Ag3Ba2P2Se2 (I4/mmm)
functional: vdW-DF-cx
electronic DOS in a window of about ±0.2 eV centered on the Fermi energy: 0.273 states/eV per atom

CuHfIn (P-62m), +1.5% (0001) biaxial strain
functional: DFT-HSE06
electronic DOS in a window of about ±0.2 eV centered on the Fermi energy: 0.268 states/eV per atom

GaNi2Y (P6_3/mmc)
functional: LAK
electronic DOS in a window of about ±0.2 eV centered on the Fermi energy: 0.560 states/eV per atom

CuIrNbRu (Pmmm), +1.2% (001) biaxial strain
functional: optB88-vdW
electronic DOS in a window of about ±0.2 eV centered on the Fermi energy: 0.954 states/eV per atom
Fermi velocity averaged over the Fermi surface: 2.860 10⁵ m/s
ΔE vs. the undeformed cell: 4.111 meV per atom
average in-plane normal stress (+ tensile, − compressive): 3.841 GPa

AgPt5 (P4/mmm), +1.6% (100) biaxial strain
functional: DFT-HSE06
electronic DOS in a window of about ±0.2 eV centered on the Fermi energy: 0.903 states/eV per atom
ΔE vs. the undeformed cell: 7.520 meV per atom
average in-plane normal stress (+ tensile, − compressive): 4.599 GPa

NbRuCoGa (F-43m)
functional: DFT-PBEsol
electronic DOS in a window of about ±0.2 eV centered on the Fermi energy: 0.575 states/eV per atom
Fermi velocity averaged over the Fermi surface: 2.581 10⁵ m/s
electron spin polarization in an energy window around EF: 69.85 %
arithmetic mean of the Voigt and Reuss shear moduli: 64.58 GPa
VRH Young's modulus: 177.2 GPa
C11: 272.5 GPa

Pd6ScSn2 (P-62m)
functional: r²SCAN-L
electronic DOS in a window of about ±0.2 eV centered on the Fermi energy: 0.290 states/eV per atom

CHfSiTi (R3m)
functional: rev-vdW-DF2
electronic DOS in a window of about ±0.2 eV centered on the Fermi energy: 0.415 states/eV per atom
Fermi velocity averaged over the Fermi surface: 4.696 10⁵ m/s

Al4CoNi2 (P4/mmm)
functional: r²SCAN+rVV10
electronic DOS in a window of about ±0.2 eV centered on the Fermi energy: 0.307 states/eV per atom
electron spin polarization in an energy window around EF: 6.87 %
highest spin magnetic moment among all atomic sites: 1.223 μB

AlC2InV4 (P-6m2), at a pressure of 3 GPa
functional: SCAN
electronic DOS in a window of about ±0.2 eV centered on the Fermi energy: 0.598 states/eV per atom

PPbPt5 (P4/mmm), under biaxial strain of +2.4% in the (110) plane, other dimensions fixed
functional: rVV10
electronic DOS in a window of about ±0.2 eV centered on the Fermi energy: 0.368 states/eV per atom

IrO6Ru2 (P-3m1)
functional: DFT (LDA)
electronic DOS in a window of about ±0.2 eV centered on the Fermi energy: 0.353 states/eV per atom

monoclinic Pt3Si, +1.5% (001) biaxial strain
functional: HSEsol
electronic DOS in a window of about ±0.2 eV centered on the Fermi energy: 0.145 states/eV per atom

Ge2Ti (I4/mmm)
functional: DFT-PBEsol
electronic DOS in a window of about ±0.2 eV centered on the Fermi energy: 0.913 states/eV per atom
Fermi velocity averaged over the Fermi surface: 4.265 10⁵ m/s

CdCe2Cu2 (Immm)
functional: DFT-r2SCAN
electronic DOS in a window of about ±0.2 eV centered on the Fermi energy: 1.442 states/eV per atom
electron spin polarization in an energy window around EF: 53.40 %
highest spin magnetic moment among all atomic sites: 0.861 μB

Hf6PtAl2 (P-62m), +1.6% uniaxial strain along [1-100], other dimensions held
functional: WC
electronic DOS in a window of about ±0.2 eV centered on the Fermi energy: 0.878 states/eV per atom